Calculated properties

## TiRhCoCd (F-43m)
PET-OMat-S (machine-learned potential) results
θD from elastic constants: 330.8 K

## Sr2Cs2PAs (P4mm)
DFT (PBEsol) results
θD from elastic constants: 146.1 K

## SnZn2SiP4 (I-4)
DFT (PBEsol) results
θD from elastic constants: 408.3 K

## Hf2InYO7 (Imma), same cell size and shape as YInIr2O7
r2SCAN meta-GGA results
θD from elastic constants: 502.5 K

## ZnPdY2 (P4/mmm)
r2SCAN meta-GGA results
θD from elastic constants: 271.7 K

## Co5Fe3Mn2 (P4/mmm)
DFT (PBEsol) results
θD from elastic constants: 603.8 K

## La4In5Se13 (Pbam)
r2SCAN meta-GGA results
θD from elastic constants: 221.7 K

## BeMg5SSe5 (R3)
HSE06 hybrid DFT results
θD from elastic constants: 295.4 K

## Au5Ta (Cmmm)
HSE06 hybrid DFT results
θD from elastic constants: 174.9 K

## AgZn5 (F-43m)
HSE06 hybrid DFT results
θD from elastic constants: 137.3 K

## Pd4AgGa (Cmmm)
DFT (PBEsol) results
θD from elastic constants: 271.3 K

## AlFeRuMn (F-43m)
optPBE-vdW results
remark: not the ground state
θD from elastic constants: 543.0 K

## Rh6Cu3AlIn2 (C2/m)
r2SCAN meta-GGA results
θD from elastic constants: 352.1 K

## V3C2 (Cmcm)
r2SCAN meta-GGA results
θD from elastic constants: 832.6 K

## In3PAs2 (Pm), Pm-ordered, unlike-pair fraction 44%
PET-OMat-S (machine-learned potential) results
θD from elastic constants: 252.1 K

## Y4SnSbS2 (P2/m)
r2SCAN meta-GGA results
θD from elastic constants: 319.7 K

## SrO3 (P-421m)
r2SCAN meta-GGA results
θD from elastic constants: 458.8 K

## Zn2CdMg2S5 (I-4m2)
WC results
θD from elastic constants: 299.2 K

## Zn3CdS3Te (R3m)
N12 results
θD from elastic constants: 279.5 K

## cubic perovskite ZnCsF3
MACE-MPA-0 (machine-learned potential) results
θD from elastic constants: 314.9 K

## Ga4C2SSe (I-4)
DFT (PBEsol) results
θD from elastic constants: 443.3 K

## ThK4Se4 (C2/m)
r2SCAN meta-GGA results
θD from elastic constants: 165.0 K

## GaInNa2Se4 (I-4)
r2SCAN meta-GGA results
θD from elastic constants: 163.5 K

## Hf6GeAs2 (P-62m), P-62m-ordered, unlike-pair fraction 42%
PET-MAD-S 1.6 (machine-learned potential) results
θD from elastic constants: 281.1 K

## AgMo (R-3m)
MACE-MPA-0 (machine-learned potential) results
θD from elastic constants: 207.8 K

## BiCa3ClBr2 (P4/mmm)
DFT (PBEsol) results
θD from elastic constants: 236.6 K

## CdAuF5 (P-1), on the lattice of CaAuF5
HSE06 hybrid DFT results
θD from elastic constants: 176.9 K

## CdCa2Ba (Cmcm)
DFT (PBEsol) results
θD from elastic constants: 152.9 K

## Pd3Ir3ScY5 (Imm2)
DFT (PBEsol) results
θD from elastic constants: 253.2 K

## LaVSe4 (I41/a)
r2SCAN meta-GGA results
θD from elastic constants: 184.2 K

## AlIn4P3Sb2 (I-4m2)
DFT (PBEsol) results
θD from elastic constants: 263.1 K

## NaCs2P (P63/mmc)
r2SCAN meta-GGA results
θD from elastic constants: 136.1 K